DFT results

lithium tungstate-I / r2SCAN (remark: without LO-TO splitting) / ω_max(Γ) 958 1/cm
GeO4Ti (Pmn2_1), temperature: 300 / Boltzmann equation in PET-MAD (on a structure that the potential relaxed and DFT didn't) / average κ_L at room temperature (MLIP, BTE) 8.60 W/mK / phonon thermal conductivity in the direction of highest conductivity at room temperature from Boltzmann transport calculations with an ML potential 12.60 W/mK / lowest directional lattice thermal conductivity at room temperature from the Boltzmann transport equation with a machine-learning interatomic potential 5.90 W/mK / ratio of κ_L along the most conductive direction to that along the least conductive at room temperature (Boltzmann transport, ML interatomic potential) 2.15 / average lattice thermal conductivity without isotope scattering at room temperature from the Boltzmann transport equation with a machine-learned interatomic potential 8.70 W/mK / phonon ⟨Γ/ω⟩ at room temperature (MLIP, BTE) 3.2 %
As2KLiSi (I-4m2) / r2SCAN / theoretical Kane parameter E_p for the transition across the lowest direct bandgap 1.87 eV / theoretical absorption onset offset E_onset − E_g 0.18 eV
Mg3ZnO4 (Pm-3m) / HSE06 / theoretical lowest direct bandgap 5.29 eV / density 4.46 g/cm³ / energy relative to competing phases 30 meV per atom